Simulation summary

compound  space group  case  method  remark  result  experiment
Pb2VO3F3  Cm  -  DFT (r2SCAN)  -  net magnetization 0.00 Bohr magnetons per atom  -
NiMnAl2O6  R3  -  r2SCAN+U  -  largest atomic magnetic moment 2.61 μ_B; μ_0M_s 0.13 T; min(E_non-FM) − EFM -46 meV per magnetic atom  -
LuHf2TaO8  Fmm2  -  hybrid DFT (HSE06)  -  calculated bandgap 5.79 eV  -
Mo5Be2B4  Cmmm  -  DFT (r2SCAN)  -  volumetric mass density 8.01 g cm⁻³; decomposition energy ΔEd (compound minus competing phases) 30 meV per atom; atomization energy per atom 5.94 eV atom⁻¹; total DOS at the Fermi energy 0.34 per eV per atom  -
Zn2InCrTe4  P-3m1  -  r2SCAN+rVV10  the magnetic order is undecided  net magnetization 0.38 Bohr magnetons per atom  -
Hf3Ru3SiP2  P-62m  -  DFT-PBE  -  V/N 15.3 Å³/atom  -
TaC  P6_3/mmc  compare: structure  PBE against the same structure  -  PBE energy above the lower-lying structure in the trial's report 52 meV per atom  -
AgIr(SO4)2  C2/m  -  DFT (r2SCAN)  -  net magnetization 0.00 Bohr magnetons per atom  -
BaMn2UO6  Fm-3m  -  r2SCAN+U  the magnetic order is undecided  net magnetization 1.01 Bohr magnetons per atom  -
Th3O4NH  P3m1  -  DFT (r2SCAN)  -  E_f -3.28 eV atom⁻¹  -
CsLiWO4  R3  -  DFT-PBE  -  V/N 21.6 Å³/atom  -
cubic ScF3  -  -  PBE0  -  net magnetization 0.00 Bohr magnetons per atom  -
Sr(ClO4)2  C2/m  -  DFT (r2SCAN)  -  E_f -0.69 eV atom⁻¹  Sr(ClO4)2 (phase not stated): formation enthalpy = -772.8 kJ/mol (298 K)
TmMg3TlPb3  R-3m  -  DFT (r2SCAN)  4f moments left out  net magnetization 0.00 Bohr magnetons per atom  -
ZrCo3B2  P6/mmm  -  DFT-PBE  -  net magnetization 0.00 Bohr magnetons per atom  -
AgFe2VO6  I2_12_12_1  -  DFT-PBE  -  largest atomic magnetic moment 3.14 μ_B; μ_0M_s 0.00 T; min(E_non-FM) − EFM -532 meV per magnetic atom  -